* TaWCo6 (space group P-6m2), +2% biaxial strain in the (10-10) plane: EAM (force field) energy relative to the unstrained cell -0.538 meV/atom, mean in-plane stress, positive in tension 1.808 GPa
* Al2S3 (space group #9), -4.5% biaxial strain in the (001) plane: GGA-PBEsol energy relative to the unstrained cell 24.18 meV/atom, mean in-plane stress, positive in tension -4.635 GPa